First-principles data

| Crystal | Symmetry | Method | Compression modulus [GPa] |
|---|---|---|---|
| LaSi | Cmcm, #63 | DFT-HSE06 | 70 |
| ordered Cd0.2Mg0.8O | I-4, #82 | MACE-MPA-0 (machine-learned potential) | 98 |
| Y3ScAl4 | Im-3m, #229 | SevenNet-0 (machine-learned potential) | 66 |
| Ca2ScPd4Ge3 | P-4m2, #115 | HSEsol | 99 |